Cleavage through a sheet of interstitial H in the (110) plane of cubic indium monophosphide (InP) [F-43m] (In and P outermost on both fracture surfaces, cleaved across a 2.09 Å interplanar gap, 8.11 H atoms/nm² in the plane (2 per primitive planar cell), neutral supercell) was studied in r2SCAN+rVV10 on r2SCAN geometries (remark: not checked against measurements; the guests' form in the crystal is probably only metastable), where its change in the relaxed work of separation per H atom (its segregation energy from the crystal to the new surface, negative if it embrittles) equals -0.69 eV, its relative change in the relaxed work of separation (from the pure crystal's) equals -53.4 % and its relaxed work of separation (both faces together) equals 0.783 J/m².
Within PBEsol on rescaled r2SCAN geometries, cleavage through a sheet of interstitial H in the (111) plane of cubic aluminium (Al) [Fm-3m] (H areal density 14.52 nm⁻², i.e. 1 per 2D primitive cell, uncharged cell, interlayer spacing 2.30 Å at the cut) (remark: the guests by themselves already part the crystal) is found to have a change in the relaxed work of separation per H atom (its segregation energy from the crystal to the new surface, negative if it embrittles) of -0.39 eV and a relative change in the relaxed work of separation (from the pure crystal's) of -45.8 %.